r2SCAN gives PdCoZr2Si2 (No. 12) a ⟨d_NN⟩ (Pd site, 10-fold coordination) of 2.726 Å.

PBEsol predicts that Pd6PtCoSi8 (No. 6) has a ⟨d_NN⟩ (Pd site, 10-fold coordination) of 2.637 Å.